Compound; Space group; Case; Method; Result
ZrS2 (zirconium disulphide); R-3m, no. 166; (0001) biaxial strain, ε = -0.5%; GW (G₀W₀@r2SCAN); calculated Eg (direct) 2.595 eV
Hf2InC; R3m; -; DFT-PBEsol; formation energy -0.75 eV atom⁻¹